Calculated properties

According to r2SCAN, S on As's site next to a vacancy of Ga in zinc-blende GaAs [F-43m] (charge 0, C3v symmetry) (remark: the ground state's spin is unsure; another spin is lower in r2SCAN) has a ⟨d(S–Ga)⟩ (defect S, 3 neighbors, 64-site cell, 1 k-point) of 2.378 Å and a total spin magnetic moment of 2 Bohr magnetons.
At the PW6B95-D3(BJ) on a saddle from the learned potential OrbMol-v2 level, the gas-phase ligand exchange Ta(CH3)3Cl2 + Zn(C2H5)2 → Ta(C2H5)(CH3)3Cl + Zn(C2H5)Cl (remark: not checked against measurements; DFT didn't confirm this saddle) shows a singlet TS electronic energy with respect to the isolated reactants of 10.2 kJ mol⁻¹.
At the rev-vdW-DF2//r2SCAN+rVV10 level, the etch step (*Si)2(*SiF)SiF + HF(g) → (*Si)2SiF2 + *SiHF (HF breaking the Si-Si dimer bond; biaxially strained by +2%) on dimerized Si(100)-(2×1) with one terminal Si-F bond per dimer atom (simulation box with 1.23 nm² in-plane area) (remark: not checked against measurements) shows an adsorption energy E_ads before reaction (negative = exothermic) of -0.37 eV.
According to r2SCAN+rVV10, Ti on Ge's site in Ge4Se3S [P-1] (an ordered alloy, on the 2i site with 1 S + 2 Se neighbours at a mean 2.53 Å) has a distance between Ti and its nearest neighbor S in the +1 charge state of 2.38 Å, a titanium displacement from the lattice site in the +1 charge state of 0.53 Å, a distance between Ti and its nearest neighbor S in the 0 charge state of 2.47 Å, a titanium displacement from the lattice site in the 0 charge state of 0.62 Å, a distance between Ti and its nearest neighbor S in the -1 charge state of 2.52 Å and a titanium displacement from the lattice site in the -1 charge state of 0.70 Å.
At the binary-encounter-Bethe (BEB) theory on Hartree-Fock orbitals with an ωB97M-V threshold level, gaseous AlMe(OH2) (name: aqua(methyl)aluminium) (remark: this method missed its lab check) shows a maximum total EI cross section of 9.79 Å².
At the PBEsol level, Pd diffusion along the Σ11 (113)[1-10] symmetric tilt grain boundary in fcc Cu (remark: the same calculation in r2SCAN missed its lab check) shows an Ea along [1-10], with any defect formation energy included of 1.49 eV, an Ea along [33-2], with any defect formation energy included of 1.95 eV, an activation energy difference relative to bulk diffusion, along the easiest direction of -0.72 eV and a lowest grain-boundary diffusion activation energy relative to bulk, including the segregation energy of -0.84 eV.
According to rev-vdW-DF2//r2SCAN+rVV10, the reaction Zn(CH3)* + F* + CH4(g) → Zn(CH3)2* + HF(g) at a top Zn atom (originally bonded to 5 F) on ZnF2(101) surface (periodic surface cell, 1.32 nm² in area) (remark: not checked against measurements; a state may be metastable) has a reaction energy ΔE for taking up the ligand of 1.97 eV.
According to transition-state theory with Eckart tunneling on ωB97M-V//ωB97X-D3(BJ), the gas-phase protolysis TaBr4I + HI → TaBr3I2 + HBr (remark: this method missed its lab check on rates) has a log10 of the high-pressure-limit rate constant (cm³ molecule⁻¹ s⁻¹) at 100 °C of -18.4, a log10 of the high-pressure-limit rate constant (cm³ molecule⁻¹ s⁻¹) at 200 °C of -17.4, a log10 of the high-pressure-limit rate constant (cm³ molecule⁻¹ s⁻¹) at 300 °C of -16.8 and a log10 of the high-pressure-limit rate constant (cm³ molecule⁻¹ s⁻¹) at 400 °C of -16.3.
According to HSE06 on r2SCAN geometries, an O atom (bonded to 1 In, 2 Ga and 1 Zn; 2.83 Å from the defect) at an O vacancy holding two H (charge 0; as two H on metals; the missing O was bonded to 2 Ga and 1 Zn; nearest metals Ga at 1.8 Å, Ga at 1.9 Å, Zn at 2.5 Å, Ga at 2.6 Å and Zn at 3.2 Å) in amorphous mixed oxide of indium, gallium and zinc in the atomic proportions 1:3:6 (remark: such values missed their lab check; a learned potential made the glass; the sign means little, as η is near 1) has an electric quadrupole coupling constant C_Q of the O-17 nucleus of -4.40 MHz.
According to r2SCAN with semicore states, an O atom (bonded to 2 In and 1 Zn at 1.95 to 2.12 Å) in amorphous mixed oxide of indium, gallium and zinc in the atomic proportions 5:1:3 (pristine, quenched model 6) (remark: such values missed their lab check; a learned potential made the glass) has an electric quadrupole coupling constant C_Q of the O-17 nucleus of 4.56 MHz.
According to BEEF-vdW on rev-vdW-DF2 geometries, an ordered monolayer of the phosphonic acid C12H24F3O3P (R-PO(OH)2 → RPO3H* + ½ H2, R = 12,12,12-trifluorododecyl) on pristine Ta(110) (remark: this kind of calculation missed its lab check) has a surface density that minimises the energy per adsorbed molecule (3.26, 3.72 and 4.35 compared) of 3.26 molecules/nm².
At the LAK on r2SCAN geometries level, heavily chlorine-doped GaN (P63mc, 2.78% of the nitrogen replaced, 1.2×10²¹ dopant atoms/cm³) (periodic dopants in charge state q = 0, undoped lattice parameters from r2SCAN, w/o SOC) (remark: the same calculation in HSE06 missed its lab check; the Fermi level is uncertain) shows a Fermi energy measured from the top of the valence band of 4.357 eV and a blue shift of the absorption edge of 1.949 eV.